When Cr12Fe2Ru (I4/m) is calculated with r²SCAN, the formation energy is 0.3 eV per atom.